DFT results

formula  symmetry  case  theory  remark  substitutional energy [eV]
Ta2NbN3  R32  V substituting for Ta, 1 in 8  r²SCAN+SOC  doubtful: it includes the strain energy of another functional's geometry  0.3
baddeleyite-type NbNO  -  Cl at the O position, substitution level 1/8  DFT-PBE  doubtful: it includes the strain energy of another functional's geometry  4.3
MoWNb2S8  Pmm2  Ta at the Nb position (site 2 of 2), substitution level 1/4  rev-vdW-DF2  -  0.0
η2-AlCu  C2/m  Si substituting for Al (next to 5 Al and 6 Cu), 1 in 15  DFT-r2SCAN  doubtful: it includes the strain energy of another functional's geometry  0.9
PtIr  Pmmn  Au at the Pt position, substitution level 1/16  PET-OMat-S (machine-learned potential)  -  0.7
Nb2LiNaO6  R3  Ti at the Nb position (site 2 of 2), substitution level 1/8  MACE-MPA-0 (machine-learned potential)  -  0.6
Os  P6_3/mmc  substitutional Ag, substitution level 1/36  DFT-PBE  -  2.3
SnSi3Ge4  P3m1  Al at the Sn position, substitution level 1/4  PET-OMat-S (machine-learned potential)  -  -0.3
Ge  Ia-3  substitutional Al, substitution level 1/32  LAK  doubtful: it includes the strain energy of another functional's geometry  0.3
Mo2W2SSe7  Cm  P at the Se position (site 7 of 7), substitution level 1/14  PBE+D3(BJ)  -  1.2
NiPdSi2  Pmn2_1  Fe at the Pd position, substitution level 1/8  PET-OMat-S (machine-learned potential)  -  0.0
anti-ReO3 Cu3N  -  C at the N position, substitution level 1/8  DFT-PBE  doubtful: it includes the strain energy of another functional's geometry  1.3